Calculations on CdAu2Sn [Pm] with r²SCAN yield a formation energy of -0.15 eV/atom.

With PET-MAD-S 1.6 (machine-learned potential), we obtain for YSeF [Pnma] a formation energy of -3.23 eV/atom.

With r²SCAN, we obtain for In6As5Sb [P-4m2] a formation energy of -0.35 eV/atom.

Calculations on Cd₂SiGeP₂Bi₂ [C2] with r²SCAN yield a formation energy of 0.05 eV/atom.

With PBEsol, we obtain for RhNi₂Ag₃ [P4/mmm] a formation energy of 0.31 eV/atom.

Calculations on HfTi2Rh3Ni2B [Amm2] with MACE-MPA-0 (machine-learned potential) yield a formation energy of -0.69 eV/atom.

With HSE06, we obtain for Al₃BP₃Sb [Pmm2] a formation energy of -0.30 eV/atom.

Calculations on In4P2AsSb [I-4] with LAK (remark: doubtful: it includes the strain energy of another functional's geometry) yield a formation energy of -0.39 eV/atom.

Calculations on Ge₅Si₃C₆ [Cm] with MS-PBEl (remark: doubtful: it includes the strain energy of another functional's geometry) yield a formation energy of 0.45 eV/atom.

With TM, we obtain for Y₃AlN [Pm-3m] a formation energy of -1.00 eV/atom.

With PBEsol, we obtain for RbLiH₂Cl₄ [I422] a formation energy of -1.18 eV/atom.

With LDA, we obtain for CsKAuBi [Ama2] a formation energy of -0.44 eV/atom.

With r²SCAN, we obtain for TiCrNiAl [F-43m] a formation energy of -0.31 eV/atom.

With r2SCAN+D3(BJ), we obtain for Mg₂NaAlTe₄ [I-42m] (remark: doubtful: it includes the strain energy of another functional's geometry) a formation energy of -0.91 eV/atom.

Calculations on TiTa2V3N6 [P3m1] with PBEsol yield a formation energy of -1.34 eV/atom.

With r²SCAN, we obtain for PbZn3STe3 [R3m] a formation energy of -0.50 eV/atom.

Calculations on Zn₈SeTe₇ [P3m1] with rVV10 (remark: doubtful: it includes the strain energy of another functional's geometry) yield a formation energy of -0.44 eV/atom.

Calculations on Mg₂ZnCdPt₂O₈ [Imm2] with optB86b-vdW (remark: doubtful: it includes the strain energy of another functional's geometry) yield a formation energy of -1.57 eV/atom.

With PET-MAD-S 1.6 (machine-learned potential), we obtain for HfTaTi₂N₄ [Pmm2] a formation energy of -1.76 eV/atom.

Calculations on In₄LiI₅ [R-3m] with PET-OMat-S (machine-learned potential) yield a formation energy of -0.71 eV/atom.

With SG4, we obtain for NbRuGe [P-6m2] a formation energy of -0.47 eV/atom.

Calculations on Ir₅InAl₄ [P4/mmm] with HSE06 (remark: doubtful: it includes the strain energy of another functional's geometry) yield a formation energy of -0.99 eV/atom.

With HSE06, we obtain for Ru₃Co₂Al₅ [P2/m] a formation energy of -0.70 eV/atom.

With HSE06+D3(BJ), we obtain for MgPt₃S₈ [R-3m] a formation energy of -0.49 eV/atom.